## bare W(110), reaction MoCp2H2 → MoH(C5H5)2* + H* (MoCp2H2 = bis(cyclopentadienyl)dihydridomolybdenum) at a full inhibitor layer of bis(dimethylamino)dimethylsilane (bound by SiMe2(NMe2)2 → SiC4H12N* + C2H6N*; 1.3 per nm²), 1.48 nm² cell
r2SCAN+rVV10 results
remark: the inhibitors move aside, over an unknown barrier
reacting Mo···H separation at the transition state: 2.21 Å
reacting H···W separation at the transition state: 1.82 Å